DFT results

formula; system; method; remark; Al 2p binding energy shift from the defect-free crystal in the initial-state approximation, for one atom 2.8 Å from the defect centre (lower value of 2 site types at this distance) [eV]; initial-state chemical shift of the aluminum 2p binding energy, referenced to the perfect lattice, for the atom with the higher value of 2 distinct kinds lying 2.8 Å from the centre of the defect [eV]; Al 2p binding energy shift relative to defect-free bulk in the initial-state approximation (single atom 4.2 Å from the defect centre) [eV]; Al 2p binding energy shift relative to defect-free bulk in the initial-state approximation (single atom 4.5 Å from the defect centre) [eV]
sapphire (aluminum oxide); (V_O–C_Al) defect complex, charge state +3; r2SCAN; such values missed their lab check, which had only other elements; 1.33; 1.56; 1.19; 1.16